First-principles data

[r2SCAN+rVV10 with HSE06 band edges] tetragonal Bi2O2Se(112)/γ-Ca2GeO4(100) junction: VBM of Bi2O2Se relative to Ca2GeO4 = 1.97 eV, CBM of Bi2O2Se relative to Ca2GeO4 = -2.53 eV
[r2SCAN+rVV10 with HSE06 band edges] F-43m SiC(100) on I-4m2 KGa3(112): VBM of SiC relative to KGa3 = -1.38 eV, CBM of SiC relative to KGa3 = 0.322 eV
[r2SCAN+rVV10 with HSE06 band edges] Fm-3m Cs2PbCl6(111) on Fd-3m Si(100), fit 3: VBM of Cs2PbCl6 relative to Si = -2.30 eV, CBM of Cs2PbCl6 relative to Si = -0.997 eV
[r2SCAN+rVV10 with HSE06 band edges] rhombohedral BaNiF6(11-20)/hexagonal WSe2(0001) junction: VBM of BaNiF6 relative to WSe2 = -3.52 eV, CBM of BaNiF6 relative to WSe2 = -0.952 eV
[r2SCAN+rVV10 with HSE06 band edges] P21 HfZrO4(001) [ferroelectric hafnia (100)] on R-3c AlF3(01-12): VBM of HfZrO4 relative to AlF3 = 3.23 eV, CBM of HfZrO4 relative to AlF3 = -1.80 eV
[r2SCAN+rVV10 with HSE06 band edges] cubic CuCl(110)/cubic ZnS(110) junction: VBM of CuCl relative to ZnS = 0.911 eV, CBM of CuCl relative to ZnS = -0.130 eV
[r2SCAN+rVV10 with HSE06 band edges] R-3m MgAl2Se4(0001) on F-43m GaAs(111)B: VBM of MgAl2Se4 relative to GaAs = -1.63 eV, CBM of MgAl2Se4 relative to GaAs = -0.978 eV
[r2SCAN+rVV10 with HSE06 band edges] cubic HfO2(111)/cubic BeSe(111)B junction, fit 3: VBM of HfO2 relative to BeSe = -1.53 eV, CBM of HfO2 relative to BeSe = 0.569 eV
[r2SCAN+rVV10 with HSE06 band edges] hexagonal BeO(10-10)/monoclinic Ta2O5(110) junction: VBM of BeO relative to Ta2O5 = -0.780 eV, CBM of BeO relative to Ta2O5 = 4.13 eV
[r2SCAN+rVV10 with HSE06 band edges] P42/nmc HfO2(100) on Fm-3m PbS(110): VBM of HfO2 relative to PbS = -2.64 eV, CBM of HfO2 relative to PbS = 3.23 eV
[r2SCAN+rVV10 with HSE06 band edges] F-43m ZnS(110) on I-42m Cu2HgGeS4(001), fit 2: VBM of ZnS relative to Cu2HgGeS4 = -1.70 eV, CBM of ZnS relative to Cu2HgGeS4 = 0.624 eV
[r2SCAN+rVV10 with HSE06 band edges] trigonal MgI2(0001)/cubic Ge(111) junction: VBM of MgI2 relative to Ge = -2.10 eV, CBM of MgI2 relative to Ge = 1.36 eV